Computed values

InGaZnO4:W (R3m) at a doping concentration of 4.9×10²⁰ cm⁻³ (4% of Ga replaced), Ga and Zn separated into different layers, periodic neutral dopants, undoped r2SCAN lattice parameters, site sym. 3m, w/o SOC
functional: TASK on r2SCAN geometries
remark: not checked against measurements; another form is close in energy, and other methods may prefer it
mean energy of the minority-spin W d level in the conduction band (above the valence band edge): 5.08 eV
bottom of the minority-spin W d level in the conduction band (above the valence band edge): 4.90 eV
top of the minority-spin W d level in the conduction band (above the valence band edge): 5.35 eV
filling of the minority-spin W d level in the conduction band: 0.0 %
share on W of the minority-spin W d level in the conduction band: 58 %